Calculated properties

In3GaAsSb3(11-20) surface (space group R3m, #160), 4.5 Å thick by HSE06 hybrid DFT => calculated smallest direct gap 1.949 eV
InAl3P2Sb2(11-20) surface (space group R3m, #160), 4.2 Å thick by vdW-DF2 => calculated smallest direct gap 1.887 eV
beta-NaFeO2-type LiInS2(100) surface, 10.3 Å thick by HSE06 hybrid DFT => calculated smallest direct gap 2.811 eV [experiment: bulk LiInS2 (orthorhombic, Pna21): band gap = 3.57 eV]
Hg3STe2 (space group Cmc21), (100) surface, 13.4 Å film by HSE06 hybrid DFT => calculated smallest direct gap 1.135 eV
Zr2TiS3Se3 (space group Cm), sheet, 2 layers by HSE06+D3 => calculated smallest direct gap 1.047 eV
ordered PtS1.5Se0.5 (space group C2/m, #12) by OFR2 => calculated smallest direct gap 1.206 eV
NaScS2 (space group R-3m, #166) by HSE06 hybrid DFT => calculated smallest direct gap 3.685 eV
Hf2Zr3Se7Te3 (space group Cm, #8), free-standing 2D crystal, N = 2 layers by HSE06+D3(BJ) => calculated smallest direct gap 0.409 eV
ordered CdS0.6Te0.4(11-20) surface (space group R3m, #160), 8.6 Å thick by HSE06 hybrid DFT => calculated smallest direct gap 2.188 eV
Cd4HgS2Se3 (space group R3m), (11-20) surface, 8.5 Å film by HSE06 hybrid DFT => calculated smallest direct gap 2.109 eV
Zr2PtSi2(100) surface (space group P4/mbm, #127), 6.3 Å thick by HISS+SOC => calculated smallest direct gap 0.496 eV
SrLaAsS (space group R3m, #160) by HSE06 hybrid DFT => calculated smallest direct gap 1.631 eV